{"formula": "TlSe-type InGaSe2", "sg": "No. 140", "case": "initial space group P4/ncc", "xc": "WC", "N(E) within ~0.4 eV of EF [states/eV per atom]": 0.137, "total-energy difference E − E_I4/mcm [meV per atom]": -21.60}
{"formula": "Co2WGe2", "sg": "No. 139", "xc": "hybrid DFT (HSE06)", "bulk modulus [GPa]": 223}